Computed values

a free-standing (001) film of 6 cation layers cut from antipolar orthorhombic (Pbca) Hf0.5Zr0.5O2, indexed on a 10.0 × 5.2 × 5.1 Å cell, Hf and Zr in alternate planes, at +1.5% biaxial strain, bare
functional: r2SCAN+rVV10
remark: not checked against measurements
in-plane stress along the 5.32 Å cell edge in the bulk crystal at the same strain (tensile positive): 7.67 GPa
in-plane σ_bulk perpendicular to the 5.32 Å cell edge at the same strain (σ > 0 in tension): 6.82 GPa
absolute off-diagonal in-plane stress σxy of the equally strained bulk crystal (x ∥ 5.32 Å lattice vector): 0.01 GPa
surface stress component parallel to the 5.32 Å lattice vector (positive = tensile): 0.01 N/m
surface stress perpendicular to the 5.32 Å cell edge (tensile positive): -3.10 N/m
abs. shear surface stress (along the 5.32 Å cell axis): 0.02 N/m